Crystal  Space group  Case  observed  Method  Calculated smallest direct gap [eV]
SiC  P3m1  +1.5% biaxial strain in the (10-10) plane  unstrained SiC (cubic, F-43m): smallest direct gap 6.0 eV (300 K)  GFN1-xTB (tight binding)  2.891
ordered GaTe0.25Se0.5S0.25  P3m1, trigonal  -  -  HSE06@PBE  0.959
OS3Zn4  Cm, monoclinic  +2.4% biaxial strain in the (010) plane, other dimensions held  -  PBEsol+D3  0.665
ordered CsPbCl1.5I1.5  P-4m2, tetragonal  at 1.5 GPa  -  HSE06  2.466
ordered Cs0.5Rb1.5Se3  Cm, monoclinic  -1.5% biaxial strain in the (001) plane  -  LDA  0.807
C3Si2Ti  P3m1, trigonal  -  -  HSEsol  1.972
ordered WS1.5Se0.5  P-3m1, trigonal  -  -  r²SCAN  1.813
HfS2Se2Sn  Cm, monoclinic  +2.4% biaxial strain in the (001) plane, other dimensions held  -  r²SCAN  0.154
YAl3N4  Pm-3m  on the lattice of ScAl3N4  -  GW (G₀W₀@PBE)  2.718
ordered In0.5Ga0.5S  -  two-dimensional crystal, +0.5% biaxial strain in its plane  -  optB86b-vdW  1.981
GeSi2  Imma, orthorhombic  at 1.5 GPa  -  GW (G₀W₀@PBEsol)  1.389
tetragonal S2Si  I-42d, tetragonal  -  -  LDA  2.928